Relaxed structures from a DFT study of these cases:
- an O vacancy with added N near the interface of amorphous Hf0.5Zr0.5O2 on amorphous SiO2
- an O vacancy near the interface of amorphous Hf0.5Zr0.5O2 on amorphous SiO2

They can include metastable forms and reference structures, such as a clean host or a free molecule. Learned potentials proposed many of the starting structures, and made any amorphous part.

A periodic cell (Hf20O150Si35Zr20), relaxed in r2SCAN:
225
Lattice="11 0 0 0 11 0 0 0 24.4819" pbc="T T T"
O 5.134 10.167 0.014
Zr 3.201 10.92 0.011
Si 7.799 2.302 0.134
O 6.868 3.66 0.104
Hf 7.939 7.326 0.066
O 0.384 8.779 0.368
O 1.16 3.198 0.509
O 6.803 1.19 0.869
O 9.167 2.7 0.922
Hf 4.152 7.661 0.893
O 1.561 0.183 1.091
Zr 10.575 4.652 1.06
O 8.645 5.732 1.205
O 6.102 7.983 1.259
Hf 10.676 10.423 1.337
O 8.832 8.621 1.472
Zr 7.131 9.998 1.528
O 3.818 0.827 1.794
O 8.842 0.136 1.972
Zr 2.015 1.996 2.148
O 3.12 9.022 2.157
O 0.524 5.944 2.268
O 3.338 6.555 2.418
O 4.106 3.274 2.462
O 0.053 1.299 2.616
Hf 5.557 1.875 2.573
O 7.276 2.913 2.831
Hf 7.741 4.902 2.862
O 5.66 10.726 2.932
Hf 9.229 1.924 3.01
O 9.675 4.097 2.982
O 0.184 9.055 2.96
Hf 1.679 7.571 3.295
O 1.433 3.496 3.383
O 5.864 5.452 3.357
Zr 9.324 8.275 3.507
O 7.584 9.329 3.499
Zr 3.919 4.979 3.584
Zr 3.575 10.397 3.577
O 8.208 6.614 3.95
O 2.42 0.978 3.974
Zr 0.172 4.896 4.317
O 8.382 0.766 4.494
O 5.526 1.613 4.607
O 2.168 5.874 4.583
O 10.909 7.072 4.587
O 2.774 8.649 4.721
Zr 6.601 10.376 4.908
O 10.305 2.877 5.064
O 7.573 4.425 5.106
O 3.434 3.528 5.203
Hf 1.428 2.394 5.263
O 6.089 8.267 5.421
O 4.568 10.292 5.409
O 4.575 6.067 5.51
Zr 6.675 6.284 5.453
O 9.396 9.017 5.504
O 0.4 0.535 5.744
Zr 9.428 0.062 6.119
Hf 4.242 8.37 6.216
O 10.227 5.16 6.293
Hf 4.718 2.18 6.356
Zr 8.834 3.586 6.388
Hf 2.81 5.145 6.455
Zr 10.213 7.323 6.504
O 2.706 1.371 6.739
O 7.387 10.71 6.729
O 8.152 6.723 6.859
O 0.733 8.617 7.081
O 8.906 1.745 7.175
O 1.35 3.594 7.224
O 6.463 2.852 7.283
O 1.173 6.192 7.31
Zr 1.3 10.59 7.289
O 3.52 6.93 7.586
O 3.955 3.682 7.655
O 5.03 0.786 7.895
O 2.996 9.567 7.936
O 10.283 10.567 7.957
O 6.06 5.705 8.085
O 5.261 8.72 8.066
Zr 7.251 1.14 8.332
O 9.153 4.219 8.413
Zr 0.12 4.828 8.471
Zr 2.369 2.394 8.577
Hf 1.883 7.708 8.604
O 9.932 6.809 8.779
Hf 7.946 6.064 8.868
O 1.388 0.653 9.015
Hf 4.649 10.334 9.151
Hf 5.422 3.914 9.264
Hf 4.999 7.126 9.3
O 6.673 10.458 9.483
O 0.946 3.336 9.684
O 8.891 1.257 9.773
O 4.044 5.34 9.758
O 6.995 7.535 9.834
O 0.716 8.961 9.846
O 6.503 2.251 9.905
O 3.854 2.424 9.903
O 1.091 6.131 9.864
Zr 10.509 10.905 9.988
O 7.258 4.64 10.101
O 3.195 7.639 10.195
Zr 10.613 7.483 10.684
Hf 8.3 2.991 10.775
O 9.372 9.289 10.774
O 5.135 8.866 10.999
Zr 7.355 9.321 10.982
O 4.151 0.082 11.162
O 0.069 1.116 11.423
O 9.984 3.914 11.419
O 5.197 3.993 11.53
Hf 2.944 5.91 11.501
O 8.923 6.586 11.487
Hf 0.647 2.971 11.67
Hf 4.046 2.311 11.891
O 2.428 4.006 11.887
O 4.862 5.29 12.09
Si 4.289 9.75 12.134
O 0.862 6.834 12.24
O 7.284 10.842 12.242
O 7.838 2.404 12.55
O 2.333 1.623 12.701
O 2.813 9.464 12.779
O 7.355 8.051 12.93
Si 8.472 6.81 13.011
Si 6.972 1.175 13.128
O 5.404 1.577 13.11
O 3.324 6.66 13.375
O 5.261 9.608 13.452
Si 0.379 6.925 13.79
O 9.799 7.337 13.793
O 7.823 5.634 13.9
O 0.485 2.705 14.015
Si 1.603 1.431 14.114
Si 6.323 8.599 14.138
Si 2.018 9.51 14.209
O 1.112 10.892 14.247
O 0.52 5.423 14.439
O 1.101 8.203 14.468
Si 4.26 6.316 14.622
O 7.457 0.912 14.659
O 5.594 7.282 14.692
O 4.659 4.726 14.779
O 9.389 3.867 14.972
Si 10.988 3.983 14.99
O 7.296 9.341 15.196
O 2.584 1.858 15.286
Si 8.16 4.869 15.297
O 3.059 9.606 15.433
Si 7.786 10.806 15.757
O 6.907 4.046 15.884
Si 5.303 3.973 16.069
O 3.51 6.634 16.051
O 9.345 10.905 16.227
O 4.856 2.433 16.297
O 8.667 5.92 16.436
O 0.532 3.788 16.481
Si 3.398 1.866 16.68
Si 3.446 9.851 16.973
O 7.007 0.097 17.142
O 0.412 1.235 17.173
O 4.995 9.508 17.18
O 3.37 0.414 17.331
O 4.706 4.7 17.395
Si 4.077 6.186 17.502
Si 9.991 0.532 17.581
Si 0.945 2.719 17.635
O 2.552 2.774 17.725
O 5.33 7.083 17.938
Si 8.896 5.79 18.04
O 2.542 8.998 17.988
Si 6.178 10.105 18.088
O 9.116 1.709 18.293
O 9.007 4.245 18.43
O 10.174 6.657 18.505
O 2.926 6.44 18.609
O 7.058 8.841 18.603
O 10.158 10.401 18.719
O 7.642 6.297 18.884
O 0.244 3.073 19.044
Si 6.488 7.376 18.995
Si 9.62 2.977 19.179
Si 2.533 7.916 19.194
O 5.713 10.931 19.402
O 1.068 7.876 19.799
Si 10.584 7.291 19.942
Si 9.619 10.139 20.234
O 3.58 8.386 20.355
O 9.651 8.536 20.41
O 5.934 7.266 20.502
O 8.116 10.666 20.477
Si 6.652 0.307 20.667
O 9.206 2.848 20.728
O 6.768 1.908 20.807
O 10.479 6.152 21.096
Si 4.574 7.535 21.324
O 10.553 10.952 21.275
Si 7.884 2.727 21.654
O 3.77 6.2 21.726
O 7.363 4.202 22.034
O 5.961 10.73 22.012
O 0.744 1.918 22.627
O 0.939 7.546 22.649
O 5.089 8.35 22.642
Si 0.17 0.386 22.704
Si 10.61 6.562 22.674
O 2.333 4.17 22.805
O 1.471 10.322 22.916
O 4.907 4.195 22.96
Si 3.615 5.169 22.982
O 8.136 1.933 23.055
O 9.295 7.339 23.157
Si 5.943 9.63 23.177
Si 6.428 4.59 23.31
Si 1.801 2.804 23.504
Si 1.349 8.771 23.602
O 10.793 5.319 23.695
O 6.596 6.127 23.684
O 3.035 1.782 23.811
O 7.375 9.301 23.845
O 10.24 0.148 23.975
O 2.912 8.768 24.067
O 3.626 6.059 24.32
